Calculated properties

* gaseous ZnH(OSiMe3), name: hydrido(trimethylsiloxo)zinc: ωB97X-D3(BJ) Hirshfeld charge on Zn 0.51 e, Hirshfeld partial charge on the terminal hydrogen bound to the central zinc -0.14 e, Hirshfeld charge on the trimethylsiloxo ligand -0.37 e
* gaseous Zn(dmae)2⁺, doublet, rearranged, cation of: bis(2-dimethylaminoethoxo)zinc: ωB97X-D3(BJ) Hirshfeld charge on Zn 0.56 e, Zn Hirshfeld spin population 0.01
* gaseous Zn(MeCp)⁺, singlet, cation of: (methylcyclopentadienyl)zinc: ωB97X-D3(BJ) Hirshfeld charge on Zn 0.82 e, q_Hirshfeld(MeCp) 0.18 e
* gaseous ZnHI⁻, doublet, anion of: hydridoiodozinc: ωB97X-D3(BJ) Hirshfeld charge on Zn -0.17 e, Hirshfeld charge on H -0.25 e, Hirshfeld charge on I -0.58 e, Zn Hirshfeld spin population 0.77, H Hirshfeld spin population 0.12, I Hirshfeld spin population 0.11
* gaseous Zn(tBu)⁻, singlet, anion of: (tert-butyl)zinc: ωB97X-D3(BJ) Hirshfeld charge on Zn -0.38 e, sum of Hirshfeld atomic charges over the CMe₃ group -0.62 e
* gaseous ZnMe(OEt)⁺, doublet, cation of: ethoxo(methyl)zinc: ωB97X-D3(BJ) Hirshfeld charge on Zn 0.67 e, Hirshfeld charge on the CH₃ ligand -0.05 e, sum of Hirshfeld atomic charges over the ethoxo ligand 0.38 e, Zn Hirshfeld spin population 0.03, integrated Hirshfeld spin density on the methyl group 0.00, net Hirshfeld spin of the OC2H5 fragment 0.98
* gaseous ZnH(OEt), name: ethoxohydridozinc: ωB97X-D3(BJ) Hirshfeld charge on Zn 0.48 e, Hirshfeld partial charge on the terminal hydrogen bound to the central zinc -0.15 e, sum of Hirshfeld atomic charges over the ethoxo ligand -0.34 e
* gaseous ZnMe(NCO)⁺, doublet, cation of: (isocyanato)(methyl)zinc: ωB97X-D3(BJ) Hirshfeld charge on Zn 0.71 e, Hirshfeld charge on the CH₃ ligand -0.04 e, Hirshfeld charge on the isocyanato ligand 0.33 e, Zn Hirshfeld spin population 0.03, integrated Hirshfeld spin density on the methyl group 0.00, Hirshfeld spin population on the isocyanato ligand 0.97
* gaseous Zn(SiMe3)2⁻, doublet, anion of: bis(trimethylsilyl)zinc: ωB97X-D3(BJ) Hirshfeld charge on Zn -0.08 e, Hirshfeld charge on each trimethylsilyl ligand -0.46 e, Zn Hirshfeld spin population 0.61, Hirshfeld spin population on each trimethylsilyl ligand 0.19
* gaseous ZnCl(OEt)⁺, doublet, cation of: chloro(ethoxo)zinc: ωB97X-D3(BJ) Hirshfeld charge on Zn 0.74 e, Hirshfeld charge on Cl -0.16 e, sum of Hirshfeld atomic charges over the ethoxo ligand 0.42 e, Zn Hirshfeld spin population 0.02, Cl Hirshfeld spin population 0.00, net Hirshfeld spin of the OC2H5 fragment 0.97
* gaseous ZnCpEt⁺, doublet, rearranged, cation of: (cyclopentadienyl)(ethyl)zinc: ωB97X-D3(BJ) Hirshfeld charge on Zn 0.57 e, Zn Hirshfeld spin population 0.06
* gaseous ZnCl2(SMe2), name: dichloro(dimethyl sulfide)zinc: ωB97X-D3(BJ) Hirshfeld charge on Zn 0.44 e, Hirshfeld partial charge on each chlorine atom -0.34 e, Hirshfeld charge on the dimethyl sulfide ligand 0.25 e